First-principles data

Within r2SCAN+U+rVV10, VAgP2Se6 (space group P1) is found to have an elastic shear modulus of 16 GPa and a Young's modulus of 41 GPa.
Within r2SCAN+rVV10, Sc3AlC3 (scandium aluminum carbide) (space group Pmma) is found to have an elastic shear modulus of 67 GPa and a Young's modulus of 165 GPa.
Within r2SCAN, intermetallic Ti5Hg3 (space group Cmmm) is found to have an elastic shear modulus of 40 GPa and a Young's modulus of 108 GPa.
Within r2SCAN, intermetallic TcCo5Al4 (space group P4/mmm) is found to have an elastic shear modulus of 111 GPa and a Young's modulus of 275 GPa.
tetrarooseveltite (bismuth(III) arsenate) was studied in r2SCAN+rVV10, where its elastic shear modulus equals 46 GPa and its Young's modulus equals 125 GPa.
HgAg2GeTeSe3 (space group Cm) was studied in r2SCAN+rVV10, where its elastic shear modulus equals 13 GPa and its Young's modulus equals 34 GPa.
Within r2SCAN, intermetallic Sc6MgRu5 (space group Immm) is found to have an elastic shear modulus of 51 GPa and a Young's modulus of 134 GPa.
Sr2BaSiO5 (space group I4/mcm) was studied in r2SCAN, where its elastic shear modulus equals 57 GPa and its Young's modulus equals 143 GPa.
Within r2SCAN, intermetallic YMg4Pd (space group Pmma) is found to have an elastic shear modulus of 28 GPa and a Young's modulus of 71 GPa.
Within r2SCAN+rVV10, intermetallic Li3CeBi2 (space group P-3m1) is found to have an elastic shear modulus of 30 GPa and a Young's modulus of 72 GPa.
intermetallic ZrCu4Ag (space group F-43m) was studied in PBEsol, where its elastic shear modulus equals 72 GPa and its Young's modulus equals 187 GPa.
Within r2SCAN, dipotassium tellurate (K2TeO4) (space group I4/mmm) is found to have an elastic shear modulus of 44 GPa and a Young's modulus of 110 GPa.
Within r2SCAN+rVV10, intermetallic YScIn (space group P63/mmc) is found to have an elastic shear modulus of 30 GPa and a Young's modulus of 78 GPa.
intermetallic RbY3Pt8 (space group R3m) was studied in PBEsol, where its elastic shear modulus equals 64 GPa and its Young's modulus equals 170 GPa.
Within r2SCAN+rVV10, KSmS2 (space group R-3m) is found to have an elastic shear modulus of 30 GPa and a Young's modulus of 75 GPa.
Within r2SCAN+U, Bi16Ni7TiO48 (bismuth nickel titanium oxide) (space group C2/m) is found to have an elastic shear modulus of 68 GPa and a Young's modulus of 178 GPa.